formula & system & method & remark & result \\
\hline
(100)-oriented Si0.5Ge0.5 in the 2×1 dimer reconstruction with one chemisorbed Cl at every dimer atom & C atom (in C2H6Ga; bonded to 3 H and Ga; one of 2 alike) of reacted GaMe3 (split into C2H6ClGa (with Cl from the slab, on Cl) and CH3 (on Ge)), adsorbed at an areal density of 0.82/nm² & PBEsol ΔSCF on r2SCAN+rVV10 geometries & its lab check passed, but had no case like this; one random arrangement of the alloy; other products may be lower & core-level C 1s binding energy (from the vacuum level of the adsorbate-free surface, calibrated to one measured line) 289.13 eV \\
clean (111) surface of iridium & C atom (in C2H6Al; bonded to 3 H and Al, and to Ir of the surface) of the adsorbed product of the step AlHMe2 → AlMe2* + H*, adsorbed at an areal density of 0.98/nm² & RPBE ΔSCF on r2SCAN+rVV10 geometries & its lab check passed, but had no case like this; the product may have lower forms & core-level C 1s binding energy (from the Fermi level, calibrated to one measured line) 283.68 eV \\
TiN(100) (clean surface) & C atom (in C5H5Ni; bonded to H, 2 C and Ni; one of 5 alike) of reacted NiCp2 (split into C5H5Ni (on N) and C5H5 (on Ti)), adsorbed at an areal density of 0.86/nm² & r2SCAN ΔSCF on r2SCAN+rVV10 geometries & its lab check passed, but had no case like this; other products may be lower & core-level C 1s binding energy (from the Fermi level, calibrated to one measured line) 284.89 eV \\
Ru(0001), with a quarter layer of O in hcp hollows (2×2) & C atom (bonded to 3 H and C; one of 8 alike) of intact adsorbed Hf(NEt2)4, coverage 0.57 per nm² & r2SCAN ΔSCF on r2SCAN+rVV10 geometries & its lab check passed, but had no case like this; the hole is probably overscreened in this small cell; a charge-transfer final state, so the main line may lie higher & core-level C 1s binding energy (from the Fermi level, calibrated to one measured line) 284.92 eV \\
clean (110) surface of molybdenum & C atom (bonded to H and 2 C, and to 2 Mo of the surface) of intact adsorbed 2,2,6,6-tetramethyl-3,5-heptanedione (enol), adsorbed at an areal density of 0.65/nm² & RPBE ΔSCF on r2SCAN+rVV10 geometries & its lab check passed, but had no case like this & core-level C 1s binding energy (from the Fermi level, calibrated to one measured line) 284.30 eV \\
OH-terminated m-HfO2(-111) (terminal OH: 2.3 nm⁻², bridging OH: 2.3 nm⁻²) & C atom (in C8H10O2Ru; bonded to 3 C and Ru; one of 2 alike) of the adsorbed product of the step Ru(dmbd)(CO)3 → Ru(dmbd)(CO)2* + CO (dmbd = 2,3-dimethylbutadiene), adsorbed at an areal density of 0.76/nm² & r2SCAN ΔSCF on r2SCAN+rVV10 geometries & its lab check passed, but had no case like this; the product may have lower forms & core-level C 1s binding energy (from the vacuum level of the adsorbate-free surface, calibrated to one measured line) 289.92 eV \\
hydroxylated anatase TiO2 (001) facet with 4.7 singly coordinated OH groups per nm² & C atom (bonded to H and 2 N; C-N 1.33 Å) of intact adsorbed 1,2,4-triazole, adsorbed at an areal density of 0.78/nm² & r2SCAN ΔSCF on r2SCAN+rVV10 geometries & the real surface's full reconstruction is left out & core-level C 1s binding energy (from the vacuum level of the adsorbate-free surface, calibrated to one measured line) 292.38 eV \\
bare Co(0001) & C atom (bonded to H and 2 C, and to 3 Co of the surface; one of 2 alike) of intact adsorbed Mo(C6H6)2, coverage 1.19 per nm² & r2SCAN ΔSCF on r2SCAN+rVV10 geometries & its lab check passed, but had no case like this; partly dissociated, with a bond stretched by over 18% & core-level C 1s binding energy (from the Fermi level, calibrated to one measured line) 284.60 eV \\
bare rutile-phase SnO2 (110) substrate & C atom (in C5HF6O2; bonded to 3 F and C; one of 2 alike) of reacted hexafluoroacetylacetone (enol) (split into C5HF6O2 (on Sn) and H (on O)), adsorbed at an areal density of 0.78/nm² & HSE06 ΔSCF on r2SCAN+rVV10 geometries & its lab check passed, but had no case like this; other products may be lower & core-level C 1s binding energy (from the vacuum level of the adsorbate-free surface, calibrated to one measured line) 298.37 eV \\
amorphous InGaZnO4 with 6.9 OH per nm² & C atom (in C7H11NZr; bonded to 3 H and N; one of 2 alike) of the adsorbed product of the step O-H* + O-Zr(C5H5)(NMe2)2* → (O)2Zr(C5H5)(NMe2)* + HNMe2 (earlier: ZrCp(NMe2)3 binds at O-H and loses NMe2 as HNMe2), coverage 0.86 per nm² & PBEsol ΔSCF on r2SCAN+rVV10 geometries & its lab check passed, but had no case like this; one small patch, and a learned potential made the glass; the surface is metastable, as it has a lower form; the product may have lower forms & core-level C 1s binding energy (from the vacuum level of the adsorbate-free surface, calibrated to one measured line) 290.68 eV \\
non-crystalline Si3N4 with 4.3 F and 4.3 NH terminations per nm² & C atom (bonded to 3 H and N; one of 8 alike) of intact adsorbed Hf(NMe2)4, adsorbed at an areal density of 0.86/nm² & HSE06 ΔSCF on r2SCAN+rVV10 geometries & its lab check passed, but had no case like this; one small patch, and a learned potential made the glass; the surface is metastable, as it has a lower form & core-level C 1s binding energy (from the vacuum level of the adsorbate-free surface, calibrated to one measured line) 290.82 eV \\
(101) surface of α-cristobalite SiO2 with a single-silanol density of 4.9 nm⁻² & C atom (in C10H15Sr; bonded to 3 H and C; one of 5 alike) of reacted Sr(C5Me5)2 (split into C10H15Sr (on O) and C10H16 (with H from the slab, with no bond to the surface)), adsorbed at an areal density of 0.61/nm² & HSE06 ΔSCF on r2SCAN+rVV10 geometries & its lab check passed, but had no case like this; other products may be lower & core-level C 1s binding energy (from the vacuum level of the adsorbate-free surface, calibrated to one measured line) 289.73 eV \\
pristine bixbyite-type In2O3(111) & C atom (bonded to 3 H and N; one of 4 alike) of intact adsorbed SiMe2(NMe2)2, adsorbed at an areal density of 0.56/nm² & PBEsol ΔSCF on r2SCAN+rVV10 geometries & its lab check passed, but had no case like this & core-level C 1s binding energy (from the vacuum level of the adsorbate-free surface, calibrated to one measured line) 291.43 eV \\
bare β-Ga2O3 (010) surface & C atom (bonded to 3 H and C; one of 2 alike) of intact adsorbed iPrOH, adsorbed at an areal density of 0.73/nm² & r2SCAN ΔSCF on r2SCAN+rVV10 geometries & its lab check passed, but had no case like this; the surface is metastable, as it has a lower form & core-level C 1s binding energy (from the vacuum level of the adsorbate-free surface, calibrated to one measured line) 290.74 eV \\
bare a-Al2O3 & C atom (bonded to 2 H, O and C) of intact adsorbed EtOH, adsorbed at an areal density of 0.90/nm² & r2SCAN ΔSCF on r2SCAN+rVV10 geometries & one small patch, and a learned potential made the glass; at best metastable, as a reacted form is lower & core-level C 1s binding energy (from the vacuum level of the adsorbate-free surface, calibrated to one measured line) 293.28 eV \\
bare (100) face of diamond, reconstructed 2×1 with symmetric dimers & surface C atom (bonded to H and 3 C; 0.1 Å above the adsorbate-free surface's top heavy atom) beside reacted SiH4 (split into SiH3 (on C) and H (on C)), adsorbed at an areal density of 0.99/nm² & r2SCAN ΔSCF on r2SCAN+rVV10 geometries & its lab check passed, but had no case like this; other products may be lower & core-level C 1s binding energy (from the vacuum level of the adsorbate-free surface, calibrated to one measured line) 290.51 eV; core-level C 1s binding-energy shift (relative to the substrate's own line) -0.44 eV; initial-state part of the C 1s shift (relative to the substrate's own line) -0.58 eV; final-state (screening) part of the C 1s shift (relative to the substrate's own line) 0.14 eV \\